Q: What does HSE06 give for La₈NbV₇O₃₂ (P1, #1)?
A: The mass per unit volume is 5.11 g/cc and the formation energy with respect to competing phases is 38 meV/atom.

Q: What does r2SCAN+D4 give for Bi10Te3 (R-3m)?
A: The mass per unit volume is 8.84 g/cc, the formation energy with respect to competing phases is 6 meV/atom and the total DOS at the Fermi energy is 0.06 per eV per atom.

Q: What does PBEsol give for ZrTa₂N (P4/nmm, #129)?
A: The mass per unit volume is 12.88 g/cc, the formation energy with respect to competing phases is 31 meV/atom and the total DOS at the Fermi energy is 0.63 per eV per atom.

Task: estimate the r²SCAN result for LiMgAg3 (P4/mmm).
Answer: mass per unit volume 6.96 g/cc, formation energy with respect to competing phases 27 meV/atom, cohesive energy (E_coh) 2.52 eV atom⁻¹ and total DOS at the Fermi energy 0.30 per eV per atom